{"compound": "Hg3MgSe2Te2", "space_group": "R3m", "method": "PBEsol", "remark": "without LO-TO splitting", "highest phonon wavenumber at q = 0 (without LO–TO splitting) [1/cm]": 241}